Simulation summary

| Crystal | System | Functional | Remark | Isotropic HFCC for lanthanum-139 [MHz] | Lanthanum-139 axial hyperfine parameter b (with A∥ = a + 2b) [MHz] |
|---|---|---|---|---|---|
| A-type lanthanum(III) oxide | Y_La defect, charge -1, spin 1/2, about Cs symmetry, nucleus: La with 7 O at 2.32 to 2.75 Å, 3.87 Å from the atom with the most spin | PBEsol on HSE06 geometries | hardly checked against measurements for such a metal; the defect's images may have set the spin's place; the orbital term is left out, and may be large; the isotropic part lacks core polarization | 13.3 | 0.37 |